Relaxed structures from a DFT study of the etch step (*O)2Si(OH)2 + HF(g) → (*O)SiF(OH)2 + *OH (HF breaking the Si-O back bond, with a neighbouring group of the surface as the proton's relay) on amorphous SiO2 with 4.1 OH per nm²

They can include metastable forms and reference structures, such as a clean host or a free molecule. Learned potentials proposed many of the starting structures, and made any amorphous part.

A slab (FH13O60Si29), relaxed in r2SCAN+rVV10 with the first 34 atoms held:
103
Lattice="12.0481 0 0 -0.1842 12.0409 0 0 0 25" pbc="T T F"
H 6.495 8.504 6
H 1.397 2.37 6.221
H 5.891 4.253 6.189
H 11.44 11.547 6.235
O 0.269 11.591 6.618
O 0.771 2.226 6.933
O 8.161 3.645 7.092
H 10.633 4.226 7.212
Si 6.606 3.958 7.436
Si 6.571 8.685 7.449
Si 0.771 0.764 7.654
O 7.192 10.182 7.744
H 2.94 4.14 7.884
Si 9.444 3.98 8.027
O 5.941 2.668 8.148
O 7.549 7.546 8.092
O 5.076 8.57 8.086
O 2.237 0.405 8.21
O 6.488 5.182 8.481
O 9.145 0.083 8.704
O 11.695 0.874 8.784
O 9.067 5.368 8.81
O 3.884 10.753 8.875
O 9.703 2.679 8.951
Si 7.654 6.183 8.968
Si 7.948 10.878 9.001
Si 3.326 0.06 9.347
Si 10.2 1.178 9.301
Si 4.285 9.267 9.312
O 8.806 9.659 9.647
O 2.968 8.441 9.835
O 6.863 11.426 10.101
O 5.329 9.28 10.562
O 2.308 11.819 10.685
Si 3.012 4.303 9.334
O 3.002 5.897 9.483
O 4.471 1.166 9.66
Si 5.36 2.517 9.664
O 4.385 3.752 9.985
O 1.808 3.598 10.16
O 7.267 6.501 10.484
Si 2.831 7.031 10.592
O 6.534 2.629 10.796
O 10.347 1.111 10.902
Si 9.177 9.467 11.226
O 1.383 6.8 11.294
O 11.721 3.3 11.531
O 10.661 9.985 11.523
O 4.113 7.048 11.6
Si 1.29 3.327 11.674
O 8.982 7.951 11.741
Si 7.106 11.513 11.707
O 9.046 3.223 11.771
Si 10.459 2.378 11.908
Si 7.642 7.06 11.94
Si 4.975 8.399 11.928
O 7.997 0.88 12.014
Si 7.614 2.442 11.989
Si 1.996 0.287 12.137
O 8.143 10.352 12.103
O 1.931 1.923 12.215
O 0.315 11.794 12.347
O 6.4 7.916 12.547
O 1.657 4.591 12.652
H 8.566 5.149 12.65
O 5.871 11.423 12.747
Si 1.138 6.139 12.768
Si 11.42 10.584 12.819
O 7.907 5.802 12.927
O 4.036 9.289 12.886
O 2.748 11.624 13.258
O 10.719 1.854 13.399
O 11.671 6.173 13.385
O 0.239 9.347 13.383
O 7.156 2.81 13.494
O 1.942 7.189 13.724
O 10.355 11.246 13.871
Si 3.388 10.307 13.971
Si 1.172 8.476 14.393
Si 5.95 11.399 14.405
Si 10.321 0.714 14.477
H 8.028 10.578 14.548
H 7.472 5.588 14.601
O 8.767 0.991 14.816
Si 7.439 1.947 14.876
Si 11.248 6.556 14.934
O 2.312 9.505 14.886
O 7.143 10.398 14.887
O 4.569 10.787 14.948
O 6.247 0.855 14.98
O 9.711 7.046 15.006
O 0.151 7.794 15.45
O 7.539 5.622 15.575
O 11.282 0.782 15.768
O 11.487 5.211 15.806
H 7.452 8.863 15.878
H 7.461 3.9 16.012
O 7.511 2.931 16.125
Si 8.511 6.823 16.093
H 11.3 1.582 16.296
O 7.777 8.181 16.485
H 11.193 5.233 16.721
F 9.176 6.271 17.423
